Calculated properties

formula & case & functional & remark & result \\
\hline
In substituting for Ta in amorphous Ni$_{50}$Ta$_{50}$ & unweighted average over sites & PBEsol on r2SCAN geometries & not checked against measurements; a learned potential made the glass; only 2 sites gave a value & substitutional formation energy referenced to bulk In and bulk Ta 0.41 eV \\
substitutional Ga at the Si site 5.1 Å below the Si/Ti-terminated Ti$_5$Si$_3$(0001) surface & - & rev-vdW-DF2 & this method missed its lab check on pure metals & reaction energy of Ga-for-Si substitution by GaH$_3$ gas, with 3/2 H$_2$(g) and solid Si as by-products -0.65 eV \\
Mg on W's site in amorphous Ru46W28N26 & mean over sites & PBEsol on r2SCAN geometries & not checked against measurements; a learned potential made the glass; only 2 sites gave a value & substitutional formation energy referenced to bulk Mg and bulk W 0.18 eV \\
substitutional Ir at a top-layer Si site of the Si-terminated NbSi$_2$(10-12) surface & Ir shifts off the site during geometry optimization & BEEF-vdW on rescaled rev-vdW-DF2 geometries & the same calculation in rev-vdW-DF2 missed its lab check on pure metals & substitutional energy of Ir at the Si site (μ_Ir and μ_Si from the pure solids) 1.26 eV; E$_{seg}$ (vs. equivalent site 4.1 Å deep, negative when this site is preferred) -0.20 eV \\
substitutional Ir at the Co site 3.0 Å below the Co/Si-terminated CoSi(100) surface & - & BEEF-vdW on rescaled rev-vdW-DF2 geometries & the same calculation in rev-vdW-DF2 missed its lab check on pure metals; the clean slab may be magnetic & substitution energy ΔE$_{sub}$ (Ir source: solid Ir, Co sink: bulk ferromagnetic Co) 0.15 eV \\
Nb substituting for W in amorphous WSi$_2$ & unweighted average over sites & PBEsol on r2SCAN geometries & not checked against measurements; a learned potential made the glass & substitutional formation energy referenced to bulk Nb and bulk W -0.57 eV \\
Rh_Pd defect 3.9 Å below the Pd(100) surface & - & rev-vdW-DF2 & this method missed its lab check on pure metals & substitutional energy of Rh at the Pd site (μ_Rh and μ_Pd from the pure solids) 0.25 eV \\
substitutional Sc at the Ta site 4.2 Å below the Si-terminated TaSi$_2$(10-12) surface & - & rev-vdW-DF2 & this method missed its lab check on pure metals & substitutional energy of Sc at the Ta site (μ_Sc and μ_Ta from the pure solids) 0.32 eV \\
substitutional Pd at the Al site 2.2 Å below the Al/Ir-terminated IrAl(110) surface & - & BEEF-vdW on rescaled rev-vdW-DF2 geometries & the same calculation in rev-vdW-DF2 missed its lab check on pure metals & substitutional energy of Pd at the Al site (μ_Pd and μ_Al from the pure solids) 3.02 eV; E$_{seg}$ (vs. equivalent site 4.4 Å deep, negative when this site is preferred) -0.05 eV \\
iridium replacing one silicon atom 4.6 Å beneath the C54-phase TiSi$_2$(131) surface terminated by silicon and titanium & indexed with a < b < c & RPBE on rescaled rev-vdW-DF2 geometries & the same calculation in rev-vdW-DF2 missed its lab check on pure metals & substitutional energy of Ir at the Si site (μ_Ir and μ_Si from the pure solids) 0.91 eV \\
CoSi$_2$(110) slab with one As atom substituted at the Si site 3.8 Å below its Co/Si-terminated surface & - & RPBE on rescaled rev-vdW-DF2 geometries & the same calculation in rev-vdW-DF2 missed its lab check on pure metals & reaction energy of As-for-Si substitution by AsH$_3$ gas, with 3/2 H$_2$(g) and solid Si as by-products 0.47 eV \\
Rh_Pt defect 4.6 Å below the Pt(111) surface & - & rev-vdW-DF2 & this method missed its lab check on pure metals & substitutional energy of Rh at the Pt site (μ_Rh and μ_Pt from the pure solids) -0.05 eV \\
Mo/Si-terminated tetragonal MoSi$_2$(110) with one Si atom 4.5 Å below the surface replaced by Ag & - & r2SCAN+rVV10 on rescaled rev-vdW-DF2 geometries & the same calculation in rev-vdW-DF2 missed its lab check on pure metals; run without spin, though it may be magnetic & substitutional energy of Ag at the Si site (μ_Ag and μ_Si from the pure solids) 3.36 eV \\
In in place of one Si atom in the top plane of the Si/Ti-terminated TiSi(210) surface & axes b < c < a & BEEF-vdW on rescaled rev-vdW-DF2 geometries & the same calculation in rev-vdW-DF2 missed its lab check on pure metals & reaction energy of In-for-Si substitution by InH$_3$ gas, with 3/2 H$_2$(g) and solid Si as by-products -0.93 eV; E$_{seg}$ (vs. equivalent site 5.0 Å deep, negative when this site is preferred) -1.45 eV \\
Mn_Ru defect 4.4 Å below the Ru(10-11) surface & - & rev-vdW-DF2 & this method missed its lab check on pure metals & substitution energy E$_{sub}$ (references: gas-phase Mn atom, bulk solid Ru) -3.88 eV \\
Rh substituting for one Si atom at a depth of 0.4 Å in Si-terminated ZrSi$_2$(021) & c shortest, b longest axis, Rh relaxes away from the substitutional position & r2SCAN+rVV10 on rescaled rev-vdW-DF2 geometries & the same calculation in rev-vdW-DF2 missed its lab check on pure metals & substitutional energy of Rh at the Si site (μ_Rh and μ_Si from the pure solids) -1.37 eV; E$_{seg}$ (vs. equivalent site 5.3 Å deep, negative when this site is preferred) -1.64 eV \\